Compound & Method & Remark & Result \\
\hline
Cmcm HfSi2(001) on P63mc Ru7B3(10-10) & r2SCAN+rVV10 & - & interfacial work of separation 4.61 J/m^2; shortest interfacial contact distance 2.13 Å; work function of HfSi2 minus that of Ru7B3 -0.52 eV \\
Tb(0001) [P63/mmc] deposited on InSe(0001) [R3m] & r2SCAN+rVV10 & this method failed a lab check: work of separation & interfacial work of separation 1.78 J/m^2 \\
film of CuAu(101) on LiYF4(112) & r2SCAN+rVV10 & this method failed a lab check: a work of adhesion's change between two substrates & interfacial work of separation 0.44 J/m^2; work of adhesion Wad (at most 2γ_metal) 0.44 J/m^2; equilibrium contact angle 133 ° \\
Bi12SiO20(110) [I23] deposited on ScAlN2(110) [Pmc21] [wurtzite (10-10)] & r2SCAN+rVV10 & - & interfacial work of separation 2.06 J/m^2; shortest interfacial contact distance 1.82 Å; interfacial dipole 0.30 eV \\